DFT results

NiCu2Sn4 in C2/m by r2SCAN+rVV10 => theoretical band-gap energy 0.0 eV
Sr-Zn-Bi compound Sr<sub>2</sub>ZnBi<sub>2</sub> in Cmc2<sub>1</sub>, no. 36 by r2SCAN => ρ<sub>calc</sub> 6.421 g/cc, average nearest-neighbor distance 3.060 Å, length of lattice vector a 4.775 Å, lattice parameter b 17.83 Å, unit-cell edge length c 8.003 Å, mean distance d<sub>avg</sub> of the 4 nearest atoms from the Zn site 2.901 Å
PbLi<sub>2</sub>GeSe<sub>2</sub>S<sub>2</sub> in Fmm2, no. 42 by r2SCAN => theoretical band-gap energy 2.3 eV
calcium tin telluride Ca<sub>3</sub>SnTe<sub>4</sub> in I-42m, no. 121 by r2SCAN => E<sub>form</sub> -1.2 eV/atom